formula	system	method	remark	result
free-standing (100) slab of antipolar orthorhombic (Pbca) ZrO<sub>2</sub> with 6 cation layers	indexed on a 10.1 × 5.3 × 5.1 Å cell, with 2 HCl taken up on each face per 27 Å² cell	r2SCAN+rVV10	not checked against measurements	effective coordination number in cation layer 1 (counted from the surface, mean of both faces) 6.7; effective coordination number in cation layer 2 (counted from the surface, mean of both faces) 6.8; effective coordination number in cation layer 3 (counted from the surface, mean of both faces) 6.8
free-standing (001) slab of antipolar orthorhombic (Pbca) HfO<sub>2</sub> with 6 cation layers	indexed on a 10.0 × 5.2 × 5.0 Å cell, with 5 H2O taken up on each face per 52 Å² cell	r2SCAN+rVV10	not checked against measurements	effective coordination number in cation layer 1 (counted from the surface, mean of both faces) 6.7; effective coordination number in cation layer 2 (counted from the surface, mean of both faces) 6.8; effective coordination number in cation layer 3 (counted from the surface, mean of both faces) 6.9
freestanding Hf<sub>0.5</sub>Zr<sub>0.5</sub>O<sub>2</sub> membrane with (111) faces and 5 cation layers, derived from the polar oIII polymorph (Pca2_1)	polar axis c, Hf and Zr in alternate planes, at -3% biaxial strain, with 1 × (OH⁻ added on the positive face and H⁺ added on the negative face) per 43 Å² cell	r2SCAN+rVV10	not checked against measurements	effective coordination number in cation layer 1 (counted from the polarization's positive face) 6.1; effective coordination number in cation layer 2 (counted from the polarization's positive face) 6.7; effective coordination number in cation layer 3 (counted from the polarization's positive face) 6.8; effective coordination number in cation layer 4 (counted from the polarization's positive face) 6.7; effective coordination number in cation layer 5 (counted from the polarization's positive face) 5.9